DFT results

compound, system, method, remark, "lg θeq for molecular adsorption at 250 °C, with no reactions considered"
bare (0001) face of ruthenium, "HfCl4 adsorbed on a full inhibitor layer of pyridine (bound by pyridine → pyridine*; 2.5 per nm²), surface cell area 1.57 nm², p = 10 Pa", transition-state theory on optB88-vdW//r²SCAN+rVV10, "not checked against measurements; the inhibitors move aside, over an unknown barrier; with estimated vibrations", -2.9